Formula	Space group	Theory	Result
Cs3MoF6	I4/mmm, #139	HSE	largest magnitude of the magnetisation integrated over one Mo-centred atomic sphere 1.72 μ_B
Fe2MoO4 (molybdenum ferrite)	C2/m, #12	HSE	largest magnitude of the magnetisation integrated over one Fe-centred atomic sphere 3.76 μ_B; largest magnitude of the magnetisation integrated over one Mo-centred atomic sphere 1.70 μ_B
V(PO4)Cl	C2/c, #15	HSE	largest magnitude of the magnetisation integrated over one V-centred atomic sphere 0.79 μ_B
Zr2NbTe6	C2/m	HSE	largest magnitude of the magnetisation integrated over one Nb-centred atomic sphere 0.54 μ_B
Ba2VF8	C2/m, #12	HSE	largest magnitude of the magnetisation integrated over one V-centred atomic sphere 0.78 μ_B
SrPbMn2Cl8	I-4m2	HSE	largest magnitude of the magnetisation integrated over one Mn-centred atomic sphere 4.33 μ_B
MgCr3Am4O12	P-1, #2	HSE	largest magnitude of the magnetisation integrated over one Am-centred atomic sphere 5.30 μ_B; largest magnitude of the magnetisation integrated over one Cr-centred atomic sphere 2.39 μ_B
Rb3RuO5	P3121, #152	HSE	largest magnitude of the magnetisation integrated over one Ru-centred atomic sphere 0.45 μ_B; largest magnitude of the magnetisation integrated over one O-centred atomic sphere 0.11 μ_B
RbCdVF6	Imma, #74	HSE	largest magnitude of the magnetisation integrated over one V-centred atomic sphere 1.52 μ_B
CaMn(SO4)2	P-3m1	HSE	largest magnitude of the magnetisation integrated over one Mn-centred atomic sphere 4.30 μ_B
CsAg2CeF8	I422, #97	HSE	largest magnitude of the magnetisation integrated over one Ag-centred atomic sphere 0.34 μ_B
K2Fe2O(AsO4)2	Pnma, #62	HSE	largest magnitude of the magnetisation integrated over one Fe-centred atomic sphere 3.99 μ_B; largest magnitude of the magnetisation integrated over one O-centred atomic sphere 0.14 μ_B
Rb2Mn3O4	C2/c, #15	HSE	largest magnitude of the magnetisation integrated over one Mn-centred atomic sphere 3.99 μ_B
MgZrTi3S8	R-3m	HSE	largest magnitude of the magnetisation integrated over one Ti-centred atomic sphere 0.66 μ_B
EuCr2F12	P-1, #2	HSE	largest magnitude of the magnetisation integrated over one Eu-centred atomic sphere 5.90 μ_B; largest magnitude of the magnetisation integrated over one Cr-centred atomic sphere 1.54 μ_B
TlAg2MoBr8	P-1, #2	HSE	largest magnitude of the magnetisation integrated over one Mo-centred atomic sphere 2.22 μ_B
Ba2MnO4	I4/mmm, #139	HSE	largest magnitude of the magnetisation integrated over one Mn-centred atomic sphere 2.64 μ_B
NaAgFeCl4	I212121, #24	HSE	largest magnitude of the magnetisation integrated over one Fe-centred atomic sphere 3.53 μ_B
Cs2FeSnBr6	Immm, #71	HSE	largest magnitude of the magnetisation integrated over one Fe-centred atomic sphere 3.61 μ_B
Ca2CoVO6	P21/m, #11	HSE	largest magnitude of the magnetisation integrated over one Co-centred atomic sphere 3.01 μ_B
Ta5Se8	C2/m	HSE	largest magnitude of the magnetisation integrated over one Ta-centred atomic sphere 0.60 μ_B
NaAg2CrBr6	R3	HSE	largest magnitude of the magnetisation integrated over one Cr-centred atomic sphere 2.94 μ_B
ZrNb3(PO4)6	R3, #146	HSE	largest magnitude of the magnetisation integrated over one Nb-centred atomic sphere 0.48 μ_B
Fr2NbAt6	I4/mmm, #139	HSE	largest magnitude of the magnetisation integrated over one Nb-centred atomic sphere 0.82 μ_B
MnNbVO6	Cm, #8	HSE	largest magnitude of the magnetisation integrated over one Mn-centred atomic sphere 4.15 μ_B; largest magnitude of the magnetisation integrated over one V-centred atomic sphere 0.11 μ_B
CsZnTiCl6	C2	HSE	largest magnitude of the magnetisation integrated over one Ti-centred atomic sphere 0.83 μ_B
MnSnO(PO4)	P-1, #2	HSE	largest magnitude of the magnetisation integrated over one Mn-centred atomic sphere 4.22 μ_B
TlIr(PO4)2	C2/m, #12	HSE	largest magnitude of the magnetisation integrated over one Ir-centred atomic sphere 0.83 μ_B
CeRuH5	Immm	HSE	largest magnitude of the magnetisation integrated over one Ce-centred atomic sphere 0.95 μ_B
ZrVO4	P2/c, #13	HSE	largest magnitude of the magnetisation integrated over one V-centred atomic sphere 0.77 μ_B
Sr6Mn3FeO14	Amm2, #38	HSE	largest magnitude of the magnetisation integrated over one Fe-centred atomic sphere 3.46 μ_B; largest magnitude of the magnetisation integrated over one Mn-centred atomic sphere 2.79 μ_B
AlVO3	P-1, #2	HSE	largest magnitude of the magnetisation integrated over one V-centred atomic sphere 1.50 μ_B